| compound | symmetry | system | functional | remark | enthalpy of dissolution of the solute from its elemental form [eV] |
|---|---|---|---|---|---|
| monoclinic CaPdSi | P2_1/c, #14 | dilute B_Si | r2SCAN | with a chemical potential of -0.62 eV for the replaced atom | 0.92 |
| Chevrel-phase BaMo6S8 | - | dilute Zn dopant | r2SCAN | it replaces Ba; with a chemical potential of -4.17 eV for the replaced atom | 0.73 |
| Heusler Co2MnSi | - | dilute B_Si | r2SCAN | with a chemical potential of -1.51 eV for the replaced atom | 1.06 |
| orthorhombic palladium monosilicide | - | dilute As dopant | r2SCAN | it replaces Si; with a chemical potential of 0.0 eV for the replaced atom | 0.66 |
| vanadium aluminium carbide MAX phase | P6_3/mmc, #194 | dilute Ta dopant | r2SCAN | it replaces V; with a chemical potential of -0.86 eV for the replaced atom | -0.62 |
| tetragonal LaFe9Si4 | I4/mcm, #140 | dilute Ga dopant | r2SCAN | it replaces Fe; with a chemical potential of -0.16 eV for the replaced atom | -0.28 |
| cementite-type Cr3C | - | dilute Cu dopant | r2SCAN | it replaces Cr; with a chemical potential of 0.0 eV for the replaced atom | 0.96 |
| cubic LaIrSi | P2_13, #198 | dilute Sb dopant | r2SCAN | it replaces Si; with a chemical potential of -1.7 eV for the replaced atom | -1.20 |
| hexagonal SrCuBi | P6_3/mmc, #194 | dilute Mn dopant | r2SCAN+rVV10 | it replaces Cu; with a chemical potential of 0.0 eV for the replaced atom | 0.87 |
| tetragonal pentatungsten trisilicide | - | dilute Ge dopant | r2SCAN | it replaces Si; with a chemical potential of -0.47 eV for the replaced atom | 0.52 |
| B2 MnNi | Pm-3m, #221 | dilute Si dopant | r2SCAN | it replaces Mn; with a chemical potential of -0.47 eV for the replaced atom | -0.62 |
| orthorhombic PdSe2 | Pbca | dilute Si solute | r2SCAN+rVV10 | it replaces Se; with a chemical potential of -0.19 eV for the replaced atom | 0.24 |